{"formula": "TiPd5Au4", "sg": "C2/m", "xc": "r²SCAN", "Im ε_inter at ħω = 0.5 eV": 65, "Im ε_inter at ħω = 0.75 eV": 66, "Im ε_inter at ħω = 1 eV": 70, "Im ε_inter at ħω = 1.25 eV": 56, "Im ε_inter at ħω = 1.5 eV": 44, "Im ε_inter at ħω = 2 eV": 23}
{"formula": "BaNb2O6", "sg": "P4/m", "xc": "r²SCAN", "m_h (∥ ab) [m_0]": 22, "hole effective mass along the c axis [m_0]": 1.2}
{"formula": "LiH2Cl", "sg": "Amm2", "xc": "r2SCAN+rVV10", "hull distance [meV atom⁻¹]": 74, "E_coh per atom [eV/atom]": 2.89, "mass density [g/cm3]": 1.10}
{"formula": "LiAcPuTe3", "sg": "P21/m", "xc": "r2SCAN+rVV10", "average QTAIM charge of Li [e]": 0.87, "average QTAIM charge of Ac [e]": 1.86, "average QTAIM charge of Pu [e]": 1.39, "average QTAIM charge of Te [e]": -1.37}